First-principles data

ordered Hf0.5Zr0.5O2 in No. 7, substitutional Sr on the Hf site adjacent to substitutional La on the Zr site, polar orthorhombic phase, Hf and Zr in alternate (001) planes, charge 0, spin 1/2, about C1 symmetry, nucleus: Sr with 8 O at 2.31 to 3.11 Å, part of the defect, 5.73 Å from the atom with the most spin | PBEsol on HSE06 geometries (remark: the defect's images may have set the spin's place; the isotropic part lacks core polarization) | strontium-87 Fermi-contact hyperfine coupling: 0.11 MHz | ⁸⁷Sr anisotropic hyperfine coupling b (A∥ = a + 2b): -0.04 MHz
hexagonal lanthana, substitutional Sr on the La site adjacent to substitutional F on the O site, charge +1, spin 1/2, on the O site with 6 La at a mean 2.73 Å, about C1 symmetry, nucleus: Sr with 6 O at 2.38 to 2.83 Å and 1 F at 2.82 Å, part of the defect, 2.83 Å from the atom with the most spin | DD-PBE0 on HSE06 geometries (remark: a lower, rearranged state exists; the isotropic part lacks core polarization) | strontium-87 Fermi-contact hyperfine coupling: 4.18 MHz | ⁸⁷Sr anisotropic hyperfine coupling b (A∥ = a + 2b): -0.72 MHz